When Y4SiAsSe2 (P2/m) is calculated with DFT (r2SCAN), the nearest-neighbour bond length d(Y–Si) is 2.83 Å, the nearest-neighbour bond length d(Y–As) is 2.87 Å and the nearest-neighbour bond length d(Y–Se) is 2.95 Å. We ran DFT (r2SCAN) on Ni3Cu2Al (No. 164) and found that its nearest-neighbour bond length d(Ni–Al) is 2.45 Å and its first-neighbor distance r(Cu–Cu) is 2.50 Å.